Calculated properties

Q: What does r²SCAN give for Eu3Sc4O9 (R3)?
A: The ΔE vs. competing phases is 62 meV/atom.

Q: What does r²SCAN give for a (001)-oriented monoclinic ordered Sr0.25Ca0.75Lu2O4 surface (Pm)?
A: The surface energy is 1.07 J m-2.

Task: estimate the r²SCAN result for orthorhombic NiZr3 (Cmcm).
Answer: B_0 105 GPa

Q: What does r2SCAN+rVV10 give for cubic Os2TaHf (Fm-3m)?
A: The G-modulus is 73 GPa and the E is 201 GPa.

Q: What does r2SCAN+rVV10 give for the (100) surface of LiSn2O3(OH)3 (Cm)?
A: The surface energy is 1.01 J m-2.

Q: What does r²SCAN give for the (001) surface of CaLaN3 (Cmcm)?
A: The surface energy is 0.57 J m-2.

Task: estimate the r2SCAN+U result for triclinic Cu31LaCa16O64 (P-1).
Answer: ρ 5.03 g/cc

Task: estimate the r2SCAN+rVV10 result for a (001)-oriented tetragonal Cu2Bi2Pb2O4TeSe surface (P4mm).
Answer: surface energy 0.21 J m-2

Task: estimate the r²SCAN result for monoclinic GeAs (C2/c).
Answer: B_0 21 GPa

Task: estimate the r²SCAN result for FeSi-type OsSi.
Answer: G-modulus 88.1 GPa and E 234 GPa

Task: estimate the r²SCAN result for cubic VCuSr2O6 (Fm-3m).
Answer: G-modulus 96 GPa and E 242 GPa

Task: estimate the SCAN result for hexagonal MnScSi (P-62m).
Answer: net spin moment 0.00 μB/atom